Simulation summary

* L12 Pd3Ti, vanadium on the Ti site, 1 in 8: rev-vdW-DF2 spin polarization near the Fermi level 27.60 %, max. atomic spin moment ms 1.717 Bohr magnetons
* NbW2SnS8 in P3m1, Cr substituting for W (site 2 of 2), 1 in 6: rVV10 spin polarization near the Fermi level -3.21 %, max. atomic spin moment ms 0.414 Bohr magnetons
* TaLaGe, (100)-oriented film, about 8 Å thick (on the ordered crystal's own axes), with Ce for the outermost La: DFT-PBEsol spin polarization near the Fermi level 55.16 %, max. atomic spin moment ms 0.863 Bohr magnetons
* AlCo4Nb in F-43m, vanadium on the Nb site, 1 in 4: DFT-PBEsol (remark: doubtful) spin polarization near the Fermi level -19.74 %, net spin magnetization integrated over the cell 5.843 Bohr magnetons